Sb3Se4 (R-3m) by vdW-DF → near-Fermi-level density of states (DOS, window half-width ≈ 0.2 eV) 0.486 states/eV per atom
Sr2Ti3O8 (C2/m) by DFT-r2SCAN → formation energy -3.4 eV/atom
Ca3MgZn2N2As2 (Pm) by PET-OMat-S (machine-learned potential) → polycrystalline shear modulus in the Voigt-Reuss-Hill approximation 28.62 GPa, polycrystalline Young's modulus (Hill) 73.12 GPa, Voigt-Reuss-Hill Poisson ratio ν_VRH 0.278, polycrystalline longitudinal sound velocity 4.824 km s⁻¹, aggregate shear-wave velocity VS 2.676 km s⁻¹, Debye characteristic temperature from elastic data 333.6 K
SnSi6C3Ge4 (Cm), -0.75% uniaxial strain along [100] by DFT-PBEsol → near-Fermi-level density of states (DOS, window half-width ≈ 0.4 eV) 0.181 states/eV per atom
Ag5InF8 (C2/m) by DFT-HSE06 → formation energy -1.5 eV/atom
cubic perovskite lead hafnate by r²SCAN+rVV10 → electron effective mass 0.28 m_e
TaMoRuNi5 (Pmm2) by SevenNet-0 (machine-learned potential) → lowest zone-center optical phonon frequency (negative if imaginary) 84.28 1/cm
Zr4Cd (C2/m) by SOGGA → mean atomic volume 22 Å3/atom